Calculated properties

The reaction O-[C4H12NSi]* + HfCpCl3 → O-Hf(C5H5)Cl2* + [C4H12NSi]Cl (HfCpCl3 = trichloro(cyclopentadienyl)hafnium) at a full inhibitor layer of bis(dimethylamino)dimethylsilane (bound by SiMe2(NMe2)2 + H* → SiC4H12N* + C2H7N; 2.1 per nm²) on non-crystalline SiO₂ with 4.1 surface OH groups per square nanometer (1.45 nm² supercell, gas pressure 10 Pa) was studied in transition-state theory on r2SCAN+rVV10 (remark: not checked against measurements; one patch of a glass that a learned potential made; the slab has a lower form; with estimated vibrations), where its log10(net TOF / s⁻¹) at 150 °C, without competing reactions equals -21.7, its log10(net TOF / s⁻¹) at 250 °C, without competing reactions equals -18.0 and its log10(net TOF / s⁻¹) at 350 °C, without competing reactions equals -15.6. Within transition-state theory on HSE06-D3(BJ)//r2SCAN+rVV10, the reaction N-H* + Hf(MeCp)2Me2 → N-Hf(MeCp)2Me* + CH4 (Hf(MeCp)2Me2 = dimethylbis(methylcyclopentadienyl)hafnium) at a full inhibitor layer of acetic acid (bound by AcOH + NH2* → C2H3O2* + NH3; 4.3 per nm²) on amorphous Si3N4 with 4.3 NH2 and 4.3 NH per nm² (1.16 nm² cell, gas at 10 Pa) (remark: not checked against measurements; a spectator ligand has slipped on or left its metal; its edge-sharing tetrahedra may be unusually reactive; one patch of a glass that a learned potential made; the slab has a lower form; with estimated vibrations) is found to have a log10(net TOF / s⁻¹) at 150 °C, without competing reactions of -24.9, a log10(net TOF / s⁻¹) at 250 °C, without competing reactions of -20.8 and a log10(net TOF / s⁻¹) at 350 °C, without competing reactions of -17.9.